Simulation summary

According to MS2, ThRu₂Si₂ in I4/mmm has an E_form of -0.83 eV/atom.

According to r²SCAN, NbSi₂C₃ in I4̄m2 has an E_form of 0.00 eV/atom.

According to PBEsol, NaSnP in P4/nmm has an E_form of -0.08 eV/atom.

According to MACE-MPA-0 (machine-learned potential), Fe₂Co₂PtNi₃ in P4mm has an E_form of -0.09 eV/atom.

At the PBE level, Sm₂Ni₉Zn₃ in C222 shows an E_form of -0.25 eV/atom.

At the r²SCAN+rVV10 level, Mg₆LuHf in P6̄m2 (remark: doubtful: it includes the strain energy of another functional's geometry) shows an E_form of 0.07 eV/atom.

According to MACE-MPA-0+D3(BJ) (machine-learned potential), SnHgZnTe3 in Cm has an E_form of -0.14 eV/atom.

At the r²SCAN level, sodium bismuth sulfide (NaBiS₂) in R3̄m (remark: doubtful: it includes the strain energy of another functional's geometry) shows an E_form of -0.89 eV/atom.

According to LDA, a 2D sheet of SbInSeTe₂ has an E_form of -0.19 eV/atom.

According to PBE, CaSc₂Sn₂ in P4mm has an E_form of -0.27 eV/atom.

According to r²SCAN, TiNb in Pm3̄m has an E_form of 0.09 eV/atom.

According to PET-OMat-S (machine-learned potential), ZrSi5C6 in P3m1 has an E_form of -0.13 eV/atom.